First-principles data

Ce2ThO6 (Immm), element: O by r2SCAN, initial state alone -> mean initial-state O 1s core-level binding energy 526.29 eV, range of initial-state O 1s binding energies across sites 0.05 eV